formula  symmetry  theory  result
Sc₁₂IrIn₃  #123  DFT (r2SCAN)  magnetisation 0.12 T; spin polarisation at Fermi level 39 %
Tl₂MgNp₃O₁₂  #2  r2SCAN+U  magnetisation 0.037 T
Cr₂Ni₅Rh₅  #12  DFT (r2SCAN)  magnetisation 0.004 T; spin polarisation at Fermi level -43 %
Ca2LaMn3O9  Pnma  r2SCAN+U  magnetisation 0.71 T; spin polarisation at Fermi level 100 %
Yb₆Cu₁₆Al₇  #225  DFT (r2SCAN)  magnetisation 0.010 T; spin polarisation at Fermi level 3 %
Mn12Zn4CN3  P4/mmm  DFT (r2SCAN)  magnetisation 0.70 T; spin polarisation at Fermi level -46 %
CaLa₄Ru  #11  DFT (r2SCAN)  magnetisation 0.015 T; spin polarisation at Fermi level -11 %
KNiCoCl6  P312  r2SCAN+U+rVV10  magnetisation 0.11 T
Gd3Rh2Ag  P4/mmm  DFT (r2SCAN)  magnetisation 1.92 T; spin polarisation at Fermi level 12 %
CaMn4P12  Im-3  DFT (r2SCAN)  magnetisation 0.27 T; spin polarisation at Fermi level -95 %
Mg₂Ru₅AlB₂  #127  DFT (r2SCAN)  magnetisation 0.27 T; spin polarisation at Fermi level -31 %
C₂₀H₄₀CuN₆O₆  #2  r2SCAN+rVV10  magnetisation 0.021 T